single Pt atom on suspended pristine single-layer h-BN, 6% biaxial tension applied; RPBE on r2SCAN+rVV10 geometries (remark: the same calculation in r2SCAN+rVV10 missed its lab check); depth of the deepest binding site below the free-atom energy (positive if bound): 1.47 eV; ETS (through-sheet penetration, free atom = 0): 2.49 eV
amorphous indium gallium zinc oxide with an atomic ratio of In:Ga:Zn = 1:1:2, Ga atom (bonded to 5 O; to 4 O without the defect; 3.75 Å from the defect) at an O vacancy (charge +2; the missing O was bonded to 2 Ga and 1 Zn; nearest metals Zn at 1.9 Å, Ga at 2.2 Å, Zn at 2.5 Å, Zn at 2.6 Å and Ga at 2.9 Å); LAK on r2SCAN geometries (remark: such values missed their lab check; a learned potential made the glass; includes a lasting rearrangement of the glass); quadrupole interaction constant C_Q of the ⁷¹Ga nucleus: 17.5 MHz
Ru adatom on the Si-terminated RuSi(111) surface (CsCl structure), bulk-terminated, minimum-surface-energy termination; DFT (r2SCAN) (remark: not checked against measurements; this ideal face wouldn't be stable in equilibrium); Vineyard attempt frequency ν*: 1.1 THz; TS imaginary frequency (magnitude): 0.9 THz
decomposition of *HCOOH to *HCO and *OH on CO-modified Ru(0001) (CO coverage 9.8 nm⁻²), slab area 1.02 × 10⁻¹⁴ cm² per cell; harmonic transition-state theory on r2SCAN+rVV10//rev-vdW-DF2 (remark: the same calculation in rev-vdW-DF2 missed its lab check on clean surfaces' barriers; the barrier may be too high, as the path starts above the reactants' lowest state); 200 °C forward rate constant, log10(k/s⁻¹): 1.4; 300 °C forward rate constant, log10(k/s⁻¹): 3.3; 400 °C forward rate constant, log10(k/s⁻¹): 4.6; log10 of the backward rate constant in site⁻¹ s⁻¹ at 300 °C and unit coverages: 2.6
F-terminated Si(111) with one F per top-layer Si atom, etch step (*Si)SiF3 + F2(g) → *SiF + SiF4(g) (F2 breaking the last Si-Si back bond; once the site has reacted with 2 F2), periodic surface cell, 1.15 nm² in area; RPBE//r2SCAN+rVV10 (remark: not checked against measurements; an adsorbed atom starts beneath the surface); E_ads of the reactant prior to reaction (more negative = stronger binding): 0.10 eV; ΔE (separated reactants → separated products, best site): -8.19 eV
gas-phase reaction cyclo[CH(CH2CH3)CH2CH2CH2CH2CH2] → cyclo[C(CHCH3)CH2CH2CH2CH2CH2] + H2; r2SCAN-D4//PBE0-D3(BJ) (remark: not checked against measurements); heat of reaction, ΔH, at 298 K: 115.4 kJ mol⁻¹
isolated neutral Rb–In atom pair, unrestricted formalism, lowest electronic state obtained; scalar-relativistic LDA (remark: unlike r2SCAN's); net number of unpaired electrons at 0.5 Å: 2
amorphous In-Ga oxide (In:Ga = 1:1), O atom (bonded to 3 Ga; 2.88 Å from the defect) at an O vacancy (charge 0; the missing O was bonded to 1 In and 2 Ga; nearest metals Ga at 1.7 Å, Ga at 1.7 Å, In at 2.5 Å, In at 2.9 Å and Ga at 3.2 Å); DFT (r2SCAN) (remark: such values missed their lab check; a learned potential made the glass); ¹⁷O C_Q: 4.72 MHz; quadrupole asymmetry parameter η: 0.15
loss of a C atom from CH₂C* to the Mo(321) surface, leaving CH₂* + C*; harmonic transition-state theory on RPBE//rev-vdW-DF2; 200 °C forward rate constant, log10(k/s⁻¹): 3.2; 300 °C forward rate constant, log10(k/s⁻¹): 5.0; 400 °C forward rate constant, log10(k/s⁻¹): 6.3; log10 of the backward rate constant in site⁻¹ s⁻¹ at 300 °C and unit coverages: 5.1
gas-phase dissociation ZnH(hmds) → ZnH + hmds, hmds: bis(trimethylsilyl)amido; r2SCAN-D4//ωB97X-D3(BJ) (remark: not checked against measurements); D_0: 3.84 eV
LiMgAuSn (space group F4̄3m, No. 216), r2SCAN-relaxed structure; PBEsol + Boltzmann transport with a constant mean free path (remark: the same calculation in r2SCAN missed its lab check; the lattice has imaginary phonons at 295 K in one or more functionals); ordinary low-field Hall coefficient RH at 295 K (negative for electrons): 1.64 ×10⁻¹⁰ m³/C
intermediate of the gas-phase ligand exchange WH2Cp2 + AlH3 → WH3Cp + AlH2Cp, S = 0, new bonds formed and old bonds not yet broken; PBE0-D3(BJ)//ωB97X-D3(BJ) (remark: not checked against measurements; strong spin-orbit coupling is left out); ΔH(298 K) relative to separated reactants: -22.7 kJ mol⁻¹